Task: estimate the HSE03 result for a neutral Cd vacancy in MgCdSSe [P3m1] (36-atom cell) (remark: doubtful).
Answer: total magnetic moment per cell 2 μB

Task: estimate the PBE+D3 result for Ga substituting for Ge in beta-Ge3N4 [P63/m] (1 in 12) (remark: doubtful: the moment doesn't fit the electron count, so bands are partly filled on this k-mesh).
Answer: total magnetic moment per cell 0.853 μB and largest on-site spin moment 0.093 μB